## ReMoS4 (Cm), uniaxial strain ∥ [010]: +1.2%
PBE+D3(BJ) results
N(E) within ~0.2 eV of E_F: 0.477 states/eV per atom
total energy per atom referenced to zero strain: 1.137 meV per atom
stress along the uniaxial loading direction (positive for tension): 1.634 GPa

## C40 vanadium disilicide (P6222)
revTPSS results
N(E) within ~0.2 eV of E_F: 0.571 states/eV per atom